[HSE] an O dangling bond (backed by one Si) near the interface of SiO2 on Si(001), 3.8 Å into the amorphous SiO2 from interface 1, total charge 0, reaction: O-H → bare O + H on a nearby anion (remark: one path at one site in one model; a route with other bond changes is lower; not checked against measurements): forward barrier = 2.60 eV, reverse barrier = 0.25 eV
[HISS] threefold-coordinated Si atom (C_3≡Si•) near the interface of SiO2 on polar 4H-SiC faces, 0.8 Å into the 4H-SiC from interface 1, the Si face, (0001), of 4H-SiC against SiO2, total charge +1, reaction: Si-H + H on an anion → bare Si + H2 (remark: one path at one site in one model; the H2 is bound to the site; the same calculation in HSE06 missed its lab check): forward barrier = 1.05 eV, reverse barrier = 0.41 eV, reaction energy (final less initial state) = 0.65 eV
[HISS] V_O near the a-SiO2/a-InGaZnO4 interface, model 2, 1.8 Å into the amorphous SiO2 from interface 1, total charge 0, reaction: Si-Si + NH3 → Si-NH2 + H-Si (remark: one path at one site in one model; may include a change elsewhere in the stack; more than one step, with one saddle converged; not checked against measurements): forward barrier = 0.47 eV, reverse barrier = 3.01 eV
[HISS] O dangling bond (backed by one Si) near the interface of SiO2 on Si0.75Ge0.25(001) strained to Si, 5.3 Å into the amorphous SiO2 from interface 1, total charge 0, reaction: O-H → bare O + H on a nearby anion (remark: one path at one site in one model; not checked against measurements): forward barrier = 3.08 eV, reverse barrier = 0.51 eV, reaction energy (final less initial state) = 2.57 eV